Q: What does r2SCAN+U give for CaFeTeO6 (P312)?
A: The formation energy per atom is -1.82 eV atom⁻¹.

Task: estimate the r2SCAN+rVV10 result for Ni2Mo3O8 (P6_3mc).
Answer: compression modulus 197 GPa

Q: What does r2SCAN+rVV10 give for the (100) surface of SrCaGe (Pnma)?
A: The γ_surf is 0.78 J/m2.

Q: What does r²SCAN give for the (0001) surface of HfTa2C2 (R-3m)?
A: The γ_surf is 3.12 J/m2.

Q: What does r²SCAN give for W2O7 (I-4)?
A: The calculated bandgap energy is 2.22 eV.

Q: What does r²SCAN give for ReBeCN (P6_3mc)?
A: The formation energy per atom is -0.08 eV atom⁻¹.

Task: estimate the r²SCAN result for TaW6Ir (P4/nmm).
Answer: calculated bandgap energy 0.00 eV

Task: estimate the r2SCAN, without spin-orbit coupling, over all directions result for ordered Mg0.5Zn0.5O (Pmmn).
Answer: electron band mass 0.31 mₑ

Task: estimate the HSE result for NaTl5Sr9O12 (P31m).
Answer: calculated band gap with SOC 2.42 eV

Task: estimate the BEEF-vdW, on RPBE's structures result for the (100) surface of Ge2Ir3O10 (Cmmm) (slab: large).
Answer: O adsorption energy (BEEF-vdW) 3.56 eV, adsorption energy ΔE_ads of OOH calculated with the BEEF-vdW functional 3.65 eV and ΔE_O* − ΔE_OOH* (BEEF-vdW) -0.09 eV

Task: estimate the r2SCAN+rVV10 result for Bi16Te23 (C2/m).
Answer: cell volume per atom 43.6 Å3/atom

Task: estimate the r2SCAN+rVV10 result for Ca15MgBi8I8 (Pc).
Answer: magnetic moment 0.00 μB per atom

Q: What does RPA, on RPBE's structures give for the (111) surface of PdCu2Zn (P4/mmm) (sites: 1)?
A: The hydrogen adsorption energy in the random phase approximation is -0.41 eV.

Q: What does r2SCAN+rVV10 give for Cs3Mg2F7 (I4/mmm)?
A: The cell volume per atom is 16.5 Å3/atom.

Task: estimate the r²SCAN result for the (10-1) surface of Rb3GdSc2O6 (C2/m).
Answer: γ_surf 0.48 J/m2

Task: estimate the RPBE result for the (11-2) surface of eta′-Cu6Sn5.
Answer: γ_surf 0.64 J/m2